Simulation summary

According to PBEsol0, Mg5ZnO6 [P-6m2] (under 4 GPa pressure) has a calculated Eg of 5.1 eV.